Q: What does r2SCAN+rVV10 give for monoclinic Ta3SiBi2 (space group Cm, No. 8)?
A: The formation energy is -0.2 eV per atom.

Q: What does HSE06 give for triclinic FeCN4H7S (space group P-1, No. 2)?
A: The calculated band gap is 2.8 eV.

Q: What does r2SCAN give for rhombohedral SrHfAs2 (space group R-3m, No. 166)?
A: The volume is 25 Å³ per atom.

Q: What does r2SCAN+U give for tetragonal FeRuO4 (space group I4_1md, No. 109)?
A: The shear modulus is 89 GPa and the Young's modulus is 235 GPa.